SevenNet-l3i5 (machine-learned potential) run on Sc2Cr2CSi2 (C2/m), +3% uniaxial strain along [001], other dimensions held (remark: doubtful: it relaxed to a cell whose proportions differ from the given one's by over 8%) finished: strain energy per atom = 8.483 meV per atom, uniaxial normal stress (compression negative) = 6.155 GPa
r2SCAN meta-GGA run on alpha-PbO2-type GeO2 (Pbcn), -3% biaxial strain in the (010) plane finished: strain energy per atom = 27.21 meV per atom, average of the two in-plane principal stresses (tension taken as positive) = -15.72 GPa
WC run on GaMnGe (P4/nmm), +2.4% (001) biaxial strain finished: strain energy per atom = 13.36 meV per atom, average of the two in-plane principal stresses (tension taken as positive) = 5.571 GPa
r2SCAN meta-GGA run on GaIn₃PAs₃ (Cm), +2% biaxial (001) strain at constant perpendicular cell length finished: strain energy per atom = 9.193 meV per atom, average of the two in-plane principal stresses (tension taken as positive) = 2.696 GPa
EAM (force field) run on Pd₇Ta (I4/mmm), +3% (110) biaxial strain finished: strain energy per atom = 18.17 meV per atom, average of the two in-plane principal stresses (tension taken as positive) = 6.173 GPa
MACE-MPA-0 (machine-learned potential) run on rock-salt NbC (Fm-3m), +1.12% shear strain between [110] and [001] finished: strain energy per atom = 0.629 meV per atom, shear stress = 1.575 GPa
r2SCAN meta-GGA run on La2Zr2O7 (Fd-3m), +2.4% biaxial strain in the (111) plane finished: strain energy per atom = 15.64 meV per atom, average of the two in-plane principal stresses (tension taken as positive) = 6.982 GPa
MEAM (force field) run on α-Ti, +6.75% [0001]/[112̄0] shear strain finished: strain energy per atom = 9.587 meV per atom, shear stress = 2.614 GPa